First-principles data

At the rev-vdW-DF2 level, interstitial Si beneath the Al-terminated (110) surface of γ-TiAl (indices of the four-atom cell, 1.5 Si atoms/nm², most stable site up to 2.15 Å deep) (remark: a whole plane shifted sideways, so it may depend on the slab's size; metastable, as a structure with a displaced host atom lies over 1 eV lower) shows a lowest of the three Si normal-mode frequencies in a rigid host of 336 1/cm, a vibrational wavenumber of Si in the frozen host (intermediate mode of three) of 357 1/cm and a ν$_{max}$(Si) (highest of 3 modes, fixed host) of 456 1/cm.